Compound & Space group & Functional & Theoretical E$_{g}$ sampled on the k-grid (possibly larger than the full-zone gap, set to 0 when less than 0.1 eV) [eV] \\
\hline
RbCrSi3O8 & P-1 & PBE+U & 2.33 \\
K$_{2}$MgVF$_{7}$ & #74 & r²SCAN & 1.06 \\
InFe$_{3}$Ga$_{2}$O$_{9}$ & #63 & PBE+U & 1.66 \\
Rb$_{2}$CrVF$_{10}$ & #26 & r²SCAN & 0.00 \\